First-principles data

rhombohedral indium gallium zinc oxide (ZnInGaO4) (space group R3m), H at the O position (H(O)), 1 × 10²⁰ cm⁻³ defects of charge +1 on oxygen sites surrounded by 1 Ga and 3 Zn, ordered structural model, phonon scattering by carriers ignored, mean over crystal directions
functional: r2SCAN + T-matrix and Boltzmann transport
remark: this method missed its lab check on dopants that give free carriers; the defect's scattering is probably a little low; the real, disordered material conducts heat much less well
phonon thermal conductivity at 300 K with defect-induced force-constant changes but no mass difference: 20.3 W/m-K

hexagonal tantalum nitride (TaN) (space group P-6m2), solute Ru atoms, element-rich limits at μi = μi(pure element) or where a vacancy formation energy reaches zero, other compounds neglected
functional: optB86b-vdW on r2SCAN geometries
remark: not checked against measurements
equilibrium interstitial diffusion activation energy Q in the Ta-rich limit, measured from its lowest-energy site: 9.42 eV
equilibrium interstitial diffusion activation energy Q in the N-rich limit, measured from its lowest-energy site: 12.09 eV

amorphous phase of In-Ga-Zn-O with 1:3:2 cation stoichiometry, O atom (bonded to 1 In, 1 Ga and 2 Zn; 2.60 Å from the defect) at an O vacancy holding two H (charge +2; as one H on metal and a hydroxyl; the missing O was bonded to 1 Ga and 3 Zn; nearest metals Ga at 1.7 Å, Zn at 2.1 Å, Zn at 2.2 Å, Zn at 2.7 Å and Ga at 3.0 Å)
functional: LAK on r2SCAN geometries
remark: such values missed their lab check; a learned potential made the glass; includes a lasting rearrangement of the glass
¹⁷O NMR quadrupolar coupling parameter C_Q: -3.62 MHz

amorphous Al2O3 surface bearing 7.2 OH groups per nm², reaction OH* + Si(nBu)(OH)3 → C4H11O3Si* + H2O (Si(nBu)(OH)3 = butyltrihydroxysilane), supercell area 1.11 nm², p_gas = 10 Pa
functional: transition-state theory on optB88-vdW//r2SCAN+rVV10
remark: r2SCAN+rVV10 missed its lab check on sticking probabilities; one patch of a glass that a learned potential made; the slab has a lower form; with estimated vibrations
Arrhenius activation energy Ea with the adsorbed state as initial state, T = 250 °C: 0.67 eV
log10 of the forward rate constant from the adsorbed state (s⁻¹) at 250 °C: 7.3
base-10 logarithm of the reactive sticking coefficient, 250 °C: -0.2